{"compound": "Hf₄C₃N", "space_group": "R-3m", "method": "r²SCAN", "volume [Å³/atom]": 12}
{"compound": "Al₇TiW₁₂O₄₈", "space_group": "P1", "method": "r²SCAN", "volume [Å³/atom]": 16}
{"compound": "TaSn₂", "space_group": "Fddd", "method": "r²SCAN", "formation energy [eV/atom]": 0.0}
{"compound": "LaIn2Bi", "space_group": "P4/mmm", "method": "r²SCAN+rVV10", "shear modulus [GPa]": 24, "Young's modulus [GPa]": 64}
{"compound": "Zr₁₅VO₃₂(1-22)", "space_group": "P1", "method": "r²SCAN+U", "adsorption energy of NH3 on a metal or metalloid ion [eV]": -1.23}
{"compound": "CoBe₃", "space_group": "P4/mmm", "method": "r²SCAN", "shear modulus [GPa]": 103, "Young's modulus [GPa]": 253}
{"compound": "Ag₂CdSnSe₃S", "space_group": "P1", "method": "r²SCAN+rVV10", "density [g/cm³]": 5.65, "energy above competing phases [meV/atom]": 10, "cohesive energy [eV/atom]": 3.19}
{"compound": "La₂Rh₆P", "space_group": "Fm-3m", "method": "r²SCAN", "remark": "the magnetic order is undecided", "magnetic moment [μB/atom]": 0.1}
{"compound": "Rh₅Ge₃(101)", "space_group": "Pbam", "method": "r²SCAN", "surface energy [J/m2]": 1.8}
{"compound": "stannite Cu2HgGeS4", "space_group": "I-42m", "method": "DD-r²SCANH with spin-orbit coupling", "excess of the least direct gap over the band gap by DD-r2SCANH [eV]": 0.00}
{"compound": "Y₃SCl₃", "space_group": "R-3", "method": "r²SCAN+rVV10", "formation energy [eV/atom]": -2.2}
{"compound": "La₃O₃Se", "space_group": "C2/m", "method": "r²SCAN+rVV10", "density [g/cm³]": 6.12, "energy above competing phases [meV/atom]": 70, "cohesive energy [eV/atom]": 6.69, "states at Fermi level [per eV per atom]": 0.13}
{"compound": "Ni₅Ge₃", "space_group": "P-62m", "method": "r²SCAN", "formation energy [eV/atom]": -0.2}
{"compound": "Ag2CdGeTe3Se", "space_group": "Cm", "system": "interstitial C", "method": "the study of a defect (r²SCAN+rVV10, against HSE06's band edges)", "defect's formation energy in mid-gap, under the growth that favours it [eV]": 3.81, "interstitial's formation energy in mid-gap, from its element [eV]": 3.81}
{"compound": "Hf₄ZnGa₁₀Al", "space_group": "P4mm", "method": "r²SCAN+rVV10", "density [g/cm³]": 9.49, "energy above competing phases [meV/atom]": 25, "cohesive energy [eV/atom]": 4.33, "states at Fermi level [per eV per atom]": 0.21}
{"compound": "Ti₆C₂N", "space_group": "C2/m", "method": "r²SCAN", "remark": "the magnetic order is undecided", "magnetic moment [μB/atom]": 0.0}
{"compound": "Rb₅YO₄", "space_group": "Pbca", "method": "HSE", "calculated band gap [eV]": 3.2}
{"compound": "FeB-type EuCu", "method": "r²SCAN+rVV10", "volume [Å³/atom]": 24}
{"compound": "NiGaAl(110)", "space_group": "F-43m", "system": "no spin", "method": "GGA-PBEsol", "surface energy [J/m2]": 1.5}
{"compound": "Co6GeSi", "space_group": "P4/mmm", "method": "r²SCAN", "volume [Å³/atom]": 11}
{"compound": "HgS2O7", "space_group": "P21/c", "system": "(001) surface", "method": "r²SCAN", "ionization potential [eV]": 8.5}
{"compound": "Er₂AgAl₃", "space_group": "R-3m", "method": "r²SCAN", "remark": "4f levels left out", "calculated band gap [eV]": 0.0}
{"compound": "Zr₃Ti₂Ga₃(11-22)", "space_group": "P6₃/mcm", "method": "r²SCAN", "surface energy [J/m2]": 1.9}
{"compound": "beta-gallium(III) selenide", "method": "derived from HSE06, and from the study of doping limits (r²SCAN+rVV10, against HSE06's band edges)", "span between the two doping limits [eV]": 2.12}